First-principles data

crystal; symmetry; case; method; formation enthalpy [eV]
MgCdGe2P4; I-4; neutral P vacancy, P-rich; r2SCAN; 2.25